Simulation summary

[r2SCAN+rVV10] Sn5S7 (C2/m), (100) slab: surface energy = 0.28 J/m²
[DFT-r2SCAN] SnSb3 (R-3m): density = 6.51 g/cm³, energy above competing phases = 18 meV/atom, cohesive energy = 2.72 eV/atom, states at Fermi level = 0.27 per eV per atom
[r2SCAN+rVV10] Ge3Te2Se (P-3m1): formation energy = -0.06 eV per atom
[r2SCAN+rVV10] CuHgTe2 (I-42d), (213) slab: surface energy = 0.45 J/m²
[DD-RSH-CAM with spin-orbit coupling] CsAsSe3 (P2_1): calculated excess of the least direct gap over the band gap by DD-RSH-CAM = 0.01 eV
[r2SCAN+U] NiAsO3 (P-31m), (0001) surface: surface energy = 0.71 J/m²
[DFT-r2SCAN] KDyO2 (R-3m): volume = 16.0 Å³ per atom
[G0W0 with spin-orbit coupling] Li2Pb2S3 (C2/m): calculated band gap = 1.35 eV
[DFT-r2SCAN] SrTa2Nb2O6 (P4/mmm): shear modulus = 125 GPa, Young's modulus = 314 GPa
[DFT-r2SCAN] LuMoO4 (P-1): volume = 12.5 Å³ per atom
[r2SCAN+rVV10] ordered Cd0.8Zn0.2S (R3m): volume = 23.9 Å³ per atom
[the study of doping limits (r2SCAN+rVV10, against HSE06's band edges)] AgCd2InS4 (I-42m): n-type doping limit below the conduction-band bottom = 0.26 eV, p-type doping limit above the valence-band top = 0.67 eV
[DFT-r2SCAN] PtSi64 (R-3m), (10-11) slab: surface energy = 1.45 J/m²
[r2SCAN, against HSE06's band edges] Y3ScO6 (R-3), oxygen-site vacancy (VO): O vacancy's donor level below the conduction-band bottom = 1.98 eV, defect's deepest level, from the nearer band edge = 3.07 eV, defect's acceptor level, above the valence-band top = 5.65 eV
[r2SCAN0] Ca7Hg(O2)8 (P1): magnetic moment = 0.00 μB per atom
[DFT-HSE06] BiTi7Si8O28 (C2): density = 4.08 g/cm³, energy above competing phases = 85 meV/atom